When H_int in a-InGaSnZnO, In:Ga:Sn:Zn = 2:1:1:2 (electron chemical potential at the CBM, ½H$_2$ as the reservoir) is calculated with DFT-r2SCAN (remark: a learned potential made the glass; the activation energy is too high, to judge by measurements on In-Ga-Zn oxides), the standard deviation over samples of the lowest formation energy plus long-range migration barrier, charge +1 is 0.13 eV.